DFT results

At the HISS+SOC level, the PbCs2Br4(100) surface in C2/m (thickness t = 6.2 Å) (remark: doubtful: it includes the strain energy of another functional's geometry) shows a specific surface energy of 0.14 J m⁻².

According to PET-OMat-S (machine-learned potential), the CuPdLa2Ge2(11-20) surface in P-6m2 (thickness t = 6.4 Å) has a specific surface energy of 1.13 J m⁻².